| formula | symmetry | case | method | result |
|---|---|---|---|---|
| Ir2Pb5 | C2/c | on the lattice of Ir2In5 | HSE12s | DOS near EF (about ±0.4 eV) 0.435 states/eV per atom |
| ordered W0.6Mo0.4Ru | P4/mmm, no. 123 | - | MACE-MPA-0 (machine-learned potential) | B0 277 GPa |